First-principles data

Crystal & Symmetry & System & Theory & Result \\
\hline
NbVC2 & R-3m & - & PET-OMat-S (machine-learned potential) & V/N 10 Å^3/atom \\
orthorhombic ZrSi$_3$O$_8$ & Immm & - & DFT-r2SCAN & V/N 9 Å^3/atom \\
SnGeSi2O8 & Cmm2 & +0.8% biaxial strain in the (100) plane & PBEsol+D3 & electron effective mass 0.30 mₑ \\
rhombohedral HfTi$_2$Ta$_2$N$_5$ & R3m & - & DFT-PBE & E$_{form}$ -1.4 eV per atom \\
wurtzite gallium(III) arsenide & P6$_3$mc & (10$\bar{1}$0)-plane biaxial strain: -2% & DFT-PBEsol & strain energy 8.842 meV/atom; mean in-plane normal stress in the tension-positive convention -3.208 GPa \\
orthorhombic indium niobate (InNbO$_4$) & Cmmm & (010)-plane biaxial strain: +3.6%, cell clamped out of plane & HSE06@PBE & calculated bandgap energy 3.7 eV \\
manganese metagermanate ilmenite & - & uniaxial strain ε = -1% along [0001] & DFT-PBEsol & electron effective mass 0.31 mₑ \\
trigonal ordered Cd$_{0.5}$Zn$_{0.5}$S & P3m1 & - & PET-OMat-S (machine-learned potential) & elastic tensor component C$_{44}$ 20.90 GPa \\